DFT results

r2SCAN on r2SCAN+rVV10 geometries gives a surface O atom (bonded to H and Si, and to In of the adsorbate; donating an H bond to O; 0.2 Å below the adsorbate-free surface's top heavy atom) beside intact adsorbed InMe3 on α-quartz SiO2(0001) with a geminal silanol surface concentration of 9.7 × 10¹⁴ cm⁻² (θ = 0.70 nm⁻²) a ground-state QTAIM charge of O of -1.52 e and an O Bader charge (core-hole state, incl. hole charge) of -0.91 e.